Computed values

According to DFT (r2SCAN), Ge7Sc3 in Cmmm has a temperature coefficient of resistance (TCR) at 300 K of 0.36 % per K, a resistivity ρ at T = 77 K of 4.8 μΩ·cm, a resistivity of a 8 nm nanowire along the most favorable of the three axes at 300 K of 36 μΩ·cm, a 300 K current-weighted mean free path of conduction electrons of 6.2 nm, a Drude lifetime τ_D at T = 300 K of 7.7 fs and a κ_el at 300 K from the Wiedemann–Franz relation of 25 W/(m K).
According to PBEsol + SOC, shandite-type Ni3S2Sn2 has a temperature coefficient of resistance (TCR) at 300 K of 0.36 % per K, a resistivity ρ at T = 77 K of 7.3 μΩ·cm, a resistivity of a 8 nm nanowire along the most favorable of the three axes at 300 K of 56 μΩ·cm, a 300 K current-weighted mean free path of conduction electrons of 5.8 nm, a Drude lifetime τ_D at T = 300 K of 12 fs and a κ_el at 300 K from the Wiedemann–Franz relation of 17 W/(m K).
According to DFT (r2SCAN), CaCo2Si2 in I4/mmm has a temperature coefficient of resistance (TCR) at 300 K of 0.41 % per K, a resistivity ρ at T = 77 K of 1.1 μΩ·cm, a resistivity of a 8 nm nanowire along the most favorable of the three axes at 300 K of 21 μΩ·cm, a 300 K current-weighted mean free path of conduction electrons of 15 nm, a Drude lifetime τ_D at T = 300 K of 25 fs and a κ_el at 300 K from the Wiedemann–Franz relation of 63 W/(m K).
At the DFT (r2SCAN) level, Ti4NiZn in P4/mmm shows a temperature coefficient of resistance (TCR) at 300 K of 0.37 % per K, a resistivity ρ at T = 77 K of 7.0 μΩ·cm, a resistivity of a 8 nm nanowire along the most favorable of the three axes at 300 K of 51 μΩ·cm, a 300 K current-weighted mean free path of conduction electrons of 3.4 nm, a Drude lifetime τ_D at T = 300 K of 9.6 fs and a κ_el at 300 K from the Wiedemann–Franz relation of 16 W/(m K).